Simulation summary

rhombohedral Ag3PO4 (silver phosphate) (space group R3c, rhombohedral) by r²SCAN → electron DOS effective mass 0.55 m₀, effective conduction band density of states (300 K) 1e+19 per cm³, E_CB2 − E_CB1 3.23 eV, hole effective mass 2.0 m₀, effective hole mass for density of states calculations 4.4 m₀, 300 K effective density of valence-band states NV 2.3e+20 per cm³
Ba2H2O (space group Ibam) by r2SCAN+rVV10 → electron DOS effective mass 0.66 m₀, effective conduction band density of states (300 K) 1.4e+19 per cm³, E_CB2 − E_CB1 0.23 eV, hole effective mass 3.5 m₀, effective hole mass for density of states calculations 6.3 m₀, 300 K effective density of valence-band states NV 4e+20 per cm³
monoclinic C18H22N2O6 (space group C2, monoclinic) by r2SCAN+rVV10 → electron DOS effective mass 15 m₀, effective conduction band density of states (300 K) 1.4e+21 per cm³, E_CB2 − E_CB1 2.56 eV, hole effective mass 4.0 m₀, effective hole mass for density of states calculations 3.5 m₀, 300 K effective density of valence-band states NV 1.7e+20 per cm³
C13H13NO4 (space group P-1) by r2SCAN+rVV10 → electron DOS effective mass 8.4 m₀, effective conduction band density of states (300 K) 6.1e+20 per cm³, E_CB2 − E_CB1 0.00 eV, effective hole mass for density of states calculations 21 m₀, 300 K effective density of valence-band states NV 2.4e+21 per cm³, ΔE(VB1–VB2) 0.00 eV
triclinic PdTeSe3 (space group P-1, triclinic) by r2SCAN+rVV10 → electron DOS effective mass 0.34 m₀, effective conduction band density of states (300 K) 4.9e+18 per cm³, E_CB2 − E_CB1 0.76 eV, hole effective mass 0.54 m₀, effective hole mass for density of states calculations 1.2 m₀, 300 K effective density of valence-band states NV 3.3e+19 per cm³
Ni3Ti2Te3O16 (space group Cm) by r2SCAN+U → electron DOS effective mass 0.79 m₀, effective conduction band density of states (300 K) 1.8e+19 per cm³, energy separation to the next conduction band of the same spin 0.39 eV, hole effective mass 3.6 m₀, effective hole mass for density of states calculations 6.4 m₀, 300 K effective density of valence-band states NV 4.1e+20 per cm³
rhombohedral CoZnAc2O6 (space group R-3, rhombohedral) by r2SCAN+U → electron DOS effective mass 0.74 m₀, effective conduction band density of states (300 K) 1.6e+19 per cm³, energy separation to the next conduction band of the same spin 0.50 eV, hole effective mass 1.2 m₀, effective hole mass for density of states calculations 6.5 m₀, 300 K effective density of valence-band states NV 4.1e+20 per cm³
CaLaCuS3 (space group Pnma) by r²SCAN → electron DOS effective mass 1.4 m₀, effective conduction band density of states (300 K) 4.1e+19 per cm³, E_CB2 − E_CB1 0.03 eV, hole effective mass 3.9 m₀, effective hole mass for density of states calculations 8.4 m₀, 300 K effective density of valence-band states NV 6.1e+20 per cm³
CaSnTeO6 (space group P-31c) by r²SCAN → electron DOS effective mass 0.44 m₀, effective conduction band density of states (300 K) 7.2e+18 per cm³, E_CB2 − E_CB1 0.87 eV, hole effective mass 5.1 m₀, effective hole mass for density of states calculations 7.7 m₀, 300 K effective density of valence-band states NV 5.3e+20 per cm³
rhombohedral MgCu2Se2 (space group R-3m, rhombohedral) by r²SCAN → electron DOS effective mass 0.10 m₀, effective conduction band density of states (300 K) 8.1e+17 per cm³, E_CB2 − E_CB1 1.93 eV, hole effective mass 0.77 m₀, effective hole mass for density of states calculations 4.2 m₀, 300 K effective density of valence-band states NV 2.2e+20 per cm³
rhombohedral YSF (yttrium fluorosulfide) (space group R-3m, rhombohedral) by r²SCAN → electron DOS effective mass 1.6 m₀, effective conduction band density of states (300 K) 4.9e+19 per cm³, E_CB2 − E_CB1 1.64 eV, hole effective mass 0.94 m₀, effective hole mass for density of states calculations 1.6 m₀, 300 K effective density of valence-band states NV 5.1e+19 per cm³
monoclinic BeNa2RbF6 (space group C2/c, monoclinic) by r²SCAN → electron DOS effective mass 21 m₀, effective conduction band density of states (300 K) 2.5e+21 per cm³, energy separation to the next conduction band of the same spin 0.00 eV, effective hole mass for density of states calculations 25 m₀, 300 K effective density of valence-band states NV 3.2e+21 per cm³, splitting between the top valence band and the next same-spin band 0.00 eV